{"compound": "Mo3ZrC2N2", "space_group": "C2/m, No. 12", "system": "(010)-oriented surface, 7.4 Å thin film", "method": "HSE06 hybrid DFT", "average DOS within approximately ±0.2 eV of the Fermi level [states/eV per atom]": 0.272}